Computed values

Nb4AlSnC2 [P-6m2, No. 187]
functional: r2SCAN meta-GGA
volume: 15 Å³ per atom

SnO2 [Pbcn, No. 60]
functional: HSE06 hybrid DFT
energy of formation: -1.7 eV per atom
lab value: SnO2 (tetragonal, P42/mnm): formation enthalpy -580.7 kJ/mol, or -2.006 eV/atom (298 K)

NaAlTe2 [I-42d, No. 122]
functional: HSE06 hybrid DFT
calculated least direct gap: 3.08 eV
calculated band gap with spin-orbit coupling: 2.90 eV

Hf3Re [Immm, No. 71]
functional: r2SCAN meta-GGA
net moment: 0.0 μB per atom

TaZn2Al [P4/mmm], (110) surface
functional: r2SCAN meta-GGA
surface energy: 2.1 J/m²

Mg2CdSe3 [Cc, No. 9]
functional: r²SCAN+rVV10
binding energy of a hydrogen-like donor: 51.6 meV
orbital radius of a hydrogen-like donor: 18.7 Å
static permittivity that screens a point charge: 7.5

Pd4Cu3Si [I4/mmm, No. 139]
functional: r2SCAN meta-GGA
net moment: 0.0 μB per atom

ZnMnSnO4(210) surface [P4122, No. 91]
functional: r²SCAN+U
surface energy: 1.3 J/m²